{"compound": "amorphous SiO2 with 4.1 OH per nm²", "system": "inhibitor layer of pinacolborane (bound by HBpin + H* → BC6H12O2* + H2), 1.45 nm² cell, 0.7 molecules per nm²", "method": "r2SCAN+rVV10", "remark": "one patch of a glass that a learned potential made; sensitive to the site; the slab has a lower form; this layer may not form", "van der Waals surface coverage": 0.26, "diameter of the largest gap in the layer [angstrom]": 9.6, "mean vertical distance from the surface to the molecules' topmost atoms [angstrom]": 3.1}
{"compound": "TiN (100), bare", "system": "inhibitor layer of 1-hexyne (bound by BuCCH → C6H9* + ½ H2), inhibitor coverage 0.6 nm⁻² (molecules), 1.78 nm² cell", "method": "r2SCAN+rVV10", "remark": "its electronic state is in doubt", "van der Waals surface coverage": 0.17, "diameter of the largest gap in the layer [angstrom]": 12.1, "mean vertical distance from the surface to the molecules' topmost atoms [angstrom]": 5.5}
{"compound": "bare Mo(110)", "system": "inhibitor layer of butyltrihydroxysilane (bound by Si(nBu)(OH)3 → SiC4H11O3* + ½ H2), 1.54 nm² cell, 0.7 molecules per nm²", "method": "r2SCAN+rVV10", "van der Waals surface coverage": 0.27, "diameter of the largest gap in the layer [angstrom]": 8.2, "mean vertical distance from the surface to the molecules' topmost atoms [angstrom]": 5.1}
{"compound": "amorphous HfO2 with 6.7 OH per nm²", "system": "inhibitor layer of methanethiol (bound by MeSH + OH* → CH3S* + H2O), 1.19 nm² cell, 0.8 molecules per nm²", "method": "r2SCAN+rVV10", "remark": "one patch of a glass that a learned potential made", "van der Waals surface coverage": 0.15, "diameter of the largest gap in the layer [angstrom]": 10.2, "mean vertical distance from the surface to the molecules' topmost atoms [angstrom]": 1.6}
{"compound": "a-Al2O3 (7.2 OH/nm²)", "system": "inhibitor layer of butanoic acid (bound by nPrCOOH + OH* → C4H7O2* + H2O), inhibitor coverage 0.9 nm⁻² (molecules), 1.11 nm² cell", "method": "r2SCAN+rVV10", "remark": "one patch of a glass that a learned potential made; the slab has a lower form", "van der Waals surface coverage": 0.25, "diameter of the largest gap in the layer [angstrom]": 8.4, "mean vertical distance from the surface to the molecules' topmost atoms [angstrom]": 2.8}
{"compound": "clean (0001) facet of Ru", "system": "inhibitor layer of isopropanol (bound by iPrOH → C3H7O* + ½ H2), inhibitor coverage 0.6 nm⁻² (molecules), 1.57 nm² cell", "method": "r2SCAN+rVV10", "van der Waals surface coverage": 0.15, "diameter of the largest gap in the layer [angstrom]": 9.8, "mean vertical distance from the surface to the molecules' topmost atoms [angstrom]": 4.5}
{"compound": "NH2/NH-terminated amorphous Si3N4 (4.3 NH2/nm², 4.3 NH/nm²)", "system": "inhibitor layer of 1,2,4-triazole (bound by triazole + NH2* → C2H2N3* + NH3), inhibitor coverage 0.9 nm⁻² (molecules), 1.16 nm² cell", "method": "r2SCAN+rVV10", "remark": "one patch of a glass that a learned potential made; the slab has a lower form; this layer may not form", "van der Waals surface coverage": 0.16, "diameter of the largest gap in the layer [angstrom]": 10.0, "mean vertical distance from the surface to the molecules' topmost atoms [angstrom]": 2.7}
{"compound": "a-TiO2 (4.1 OH/nm²)", "system": "inhibitor layer of acetylacetone (enol) (bound by Hacac + OH* → C5H7O2* + H2O), inhibitor coverage 0.7 nm⁻² (molecules), 1.46 nm² cell", "method": "r2SCAN+rVV10", "remark": "one patch of a glass that a learned potential made; sensitive to the site", "van der Waals surface coverage": 0.23, "diameter of the largest gap in the layer [angstrom]": 8.4, "mean vertical distance from the surface to the molecules' topmost atoms [angstrom]": 2.9}